{"formula": "substitutional Rh on one Si site 4.4 Å below the Si-terminated (112) surface of tetragonal MoSi2", "xc": "rev-vdW-DF2", "remark": "this method missed its lab check on pure metals", "substitution energy (Rh taken from solid Rh, Si returned to solid Si) [eV]": 2.34}